{"formula": "HfNb₅C₃N₃", "sg": "P3m1", "xc": "PBEsol", "average DOS within approximately ±0.4 eV of the Fermi level [states/eV per atom]": 0.334, "Voigt–Reuss–Hill shear modulus [GPa]": 180.8, "aggregate Young's modulus Y (VRH) [GPa]": 453.9, "elastic constant C11 [GPa]": 569.8, "elastic constant C12 [GPa]": 179.1, "elastic constant C13 [GPa]": 170.1}
{"formula": "Mg6AgZn", "sg": "I4/mmm", "xc": "PBEsol", "bulk modulus B_0 [GPa]": 45}
{"formula": "Ca₂Pd₂Cd intermetallic", "sg": "Immm", "xc": "r²SCAN", "electron-phonon interaction constant lambda": 0.199, "electronic mean free path at T = 300 K [nm]": 17.65}
{"formula": "Sr₂ScSbO₆", "sg": "I4/m", "case": "under biaxial strain of +0.8% in the (110) plane", "xc": "PBEsol", "frequency of the lowest Γ-point optical mode (negative values denote imaginary frequencies) [cm^-1]": -54.38, "one-third of the trace of the high-frequency dielectric tensor": 4.294, "orientationally averaged refractive index in the long-wavelength limit": 2.072}
{"formula": "ordered Mg₀.₂₅Hg₀.₇₅Se", "sg": "P4̄3m", "case": "keeping the MgHg₃S₄ lattice", "xc": "MGGAC", "calculated E_g [eV]": 1.38}
{"formula": "Ni5Ge", "sg": "C2/m", "xc": "AM05", "remark": "doubtful: it includes the strain energy of another functional's geometry", "enthalpy of formation [eV per atom]": -0.21}
{"formula": "1T-PdSe₂", "sg": "P3̄m1", "case": "-2% [0001] uniaxial strain", "xc": "r²SCAN", "frequency of the lowest Γ-point optical mode (negative values denote imaginary frequencies) [cm^-1]": 129.1}
{"formula": "BaSrPH", "sg": "P6₃mc", "xc": "PET-OMat-S+D3(BJ) (machine-learned potential)", "enthalpy of formation [eV per atom]": -0.85}